Computed values

[HSE] α-germanium(II) telluride (#160), substitutional Ga on the Ge site (Ga_Ge) (remark: this method missed its lab check): upper limit of the stable charge-state range = 0.00 e, lowest stable charge state = -1 e
[DD-RSH-CAM] aluminium antimonide (AlSb), interstitial C atom (C_i) (remark: a lower state may be missing; this method missed its lab check): upper limit of the stable charge-state range = 1 e, lowest stable charge state = -2 e
[r2SCAN+rVV10 with HSE06 band edges] alpha-GeSe (Pnma), interstitial Zn (remark: a further charge may be stable; a lower state may be missing): upper limit of the stable charge-state range = 2 e, lowest stable charge state = 0.00 e
[r2SCAN with HSE06 band edges] beta-Si3N4 (P63/m), Sn on Si's site: upper limit of the stable charge-state range = 0.00 e, lowest stable charge state = -2 e
[DD-RSH-CAM] GeSi3 (#115), interstitial Mn atom (Mn_i), alloy with ordered site occupancies (remark: a lower state may be missing; this method missed its lab check): upper limit of the stable charge-state range = 2 e, lowest stable charge state = 0.00 e
[r2SCAN+rVV10 with HSE06 band edges] 2H-tungsten(IV) selenide, interstitial B atom (B_i) (remark: a lower state may be missing): upper limit of the stable charge-state range = 1 e, lowest stable charge state = -1 e
[r2SCAN with HSE06 band edges] InAl7N8 (#8), substitutional Sb on the In site (Sb_In), alloy with ordered site occupancies: upper limit of the stable charge-state range = 2 e, lowest stable charge state = 0.00 e
[r2SCAN with HSE06 band edges] alpha-TeO2 (P41212), Cl on O's site (remark: this method missed its lab check): upper limit of the stable charge-state range = 1 e, lowest stable charge state = -1 e